Calculated properties

Task: estimate the DFT (PBEsol) result for HfN (P-6m2) (remark: doubtful).
Answer: average vF 3.241 10⁵ m/s

Task: estimate the DFT (PBEsol) result for L11 NiCu.
Answer: average vF 3.515 10⁵ m/s and maximum local spin moment 0.095 μB

Q: What does DFT (r2SCAN) give for RuCoAl2 (Fm-3m)?
A: The average vF is 5.998 10⁵ m/s.

Q: What does DFT-LDA give for GeSe2 (P-3m1) (remark: doubtful)?
A: The average vF is 3.466 10⁵ m/s.

Q: What does DFT (PBE) give for MoZrN2 (P-6m2) (constrained to the HfZrN2 lattice) (remark: doubtful)?
A: The average vF is 3.135 10⁵ m/s.

Q: What does revPBE give for AuInSe2 (P3m1) (remark: doubtful)?
A: The average vF is 3.772 10⁵ m/s.

Q: What does WC give for B2 IrAl (Pm-3m)?
A: The average vF is 4.520 10⁵ m/s, the ħω_p (directional average) is 4.394 eV and the directionally averaged resistivity–mean free path product is 22.78 10⁻¹⁶ Ω m².

Q: What does DFT (PBEsol) give for AuCrS2 (R-3m) (remark: not the ground state)?
A: The average vF is 2.955 10⁵ m/s, the elastic stiffness c11 is 119.4 GPa, the elastic stiffness c12 is 92.61 GPa, the elastic stiffness c13 is 99.76 GPa, the elastic stiffness c33 is 128.2 GPa and the elastic stiffness c44 is -102.8 GPa.